First-principles data

With r²SCAN+rVV10, we obtain for the band of the torsion of OH bonded to Hf (one mode per cell) at the reacting site after the step Hf-O-H* + TiCl4 → Hf-O-TiCl3* + HCl (earlier: HfCl4 binds at O-H and loses Cl as HCl, then H2O replaces the grafted group's Cl with OH, releasing HCl (three times)) on α-cristobalite SiO2(101) surface with 4.9 single silanol groups per nm² (1.6 nm² per periodic cell) (remark: the product may have lower forms; less sure, as it couples to atoms that were held) a contrib. of named motion to band of 68 %.